We ran r2SCAN meta-GGA on Ba(ClO3)2·H2O in C2/c and found that its electrons per atom (filled shells, Ba 5p) is 6.0, its band centre from the valence band top (filled shells, Ba 5p) is -10.10 eV, its electrons per atom (filled shells, H 1s) is 0.4, its band centre from the valence band top (filled shells, H 1s) is -6.39 eV, its electrons per atom (filled shells, Cl 3p) is 2.4 and its band centre from the valence band top (filled shells, Cl 3p) is -6.69 eV.

When VNi6Zn in P4/mmm is calculated with r2SCAN meta-GGA, the quadrupole coupling size (Zn) is 2.19 MHz and the highest NQR line (Zn) is 0.656 MHz.